First-principles data

According to r²SCAN with a full core hole, the mean spectrum of 8 random O atoms in amorphous In-Ga-Zn oxide (In:Ga:Zn = 5:1:3) (defect-free, quenched sample 3, 1 eV broadening, energy scale calibrated to ZnO's measured peak) (remark: such values missed their lab check; a learned potential made the glass) has an oxygen K-edge photoabsorption onset (defined by σ reaching 0.25 Mb) of 531.73 eV, a center of mass of the O K-edge XAS spectrum between 528 and 548 eV of 538.58 eV and a photon energy at the only peak of the oxygen K-edge X-ray absorption spectrum of 533.7 eV.